DFT results

Ce-doped β-Ga2O3 (C2/m, 2.5% of Ga sites substituted, 9.5×10²⁰ cm⁻³), periodic array of neutral dopants, site beside 6 O, at the undoped r2SCAN lattice, no spin-orbit coupling; DFT (r2SCAN) (remark: not checked against measurements; dopant states pin the Fermi level, so the carrier count is an estimate); mean energy of the second-lowest majority-spin Ce f level in the conduction band (above the valence band edge) 5.03 eV; bottom of the second-lowest majority-spin Ce f level in the conduction band (above the valence band edge) 4.73 eV; top of the second-lowest majority-spin Ce f level in the conduction band (above the valence band edge) 5.28 eV; filling of the second-lowest majority-spin Ce f level in the conduction band 0.0 %; share on Ce of the second-lowest majority-spin Ce f level in the conduction band 90 %